| Compound | Space group | Case | Theory | Remark | Result |
|---|---|---|---|---|---|
| Ta4Pd | Fmmm | (010) surface, 6.7 Å film | DFT (r2SCAN) | - | work function 4.7 eV |
| BaSr2Mg2In2 (11-20) | #166 | 7.8 Å thick film | r2SCAN+SOC | - | work function 3.0 eV |
| Ru4CoAl5 | #123 | - | hybrid DFT (HSE06) | doubtful: it includes the strain energy of another functional's geometry | energy of formation -0.7 eV/atom |
| Cu3Si | #12 | Zn_Si defect, 1 in every 8 substituted | DFT (r2SCAN) | - | substitution energy -0.4 eV |
| Ti3AlO | Cmcm | (110) surface, 11.6 Å film | hybrid DFT (HSE06) | - | density of states within about 0.2 eV of the Fermi level 0.502 states/eV per atom |
| Sr2MnS2F2 | #115 | In_Mn defect, 1 in every 4 substituted | optB88-vdW | doubtful: the moment doesn't fit the electron count, so bands are partly filled on this k-mesh | calculated widest gap near the Fermi level 0.651 eV; calculated gap between filled and empty levels 0.000 eV |
| Fe9Ge (010) | #12 | 4.0 Å thick film | hybrid DFT (HSE06) | - | net moment 2.8 μB/atom |
| SnTeS | #105 | - | r2SCAN+D3(BJ) | - | bulk modulus 26 GPa |
| NaBa2Ta3O9 | #164 | B_i^{0} defect, 30-atom host supercell | rev-vdW-DF2 | - | density of states within about 0.4 eV of the Fermi level 0.191 states/eV per atom |
| NaNiO2 | Pmmn | (100) surface, 5.6 Å film | hybrid DFT (HSE06) | - | net moment 0.5 μB/atom |
| 2H-TaS2 | - | Te_S defect, 1 in every 16 substituted | r2SCAN+D3(BJ) | doubtful: the cells may differ in a second way, such as a distortion that only some of them made, so their differences needn't come from the stated change | substitution energy 1.3 eV |
| TlMnVCl6 | #149 | v_Cl^{0} defect, 27-atom host supercell | HISS | - | net spin moment of the cell 22 μB; largest spin moment on one atom 4.623 μB |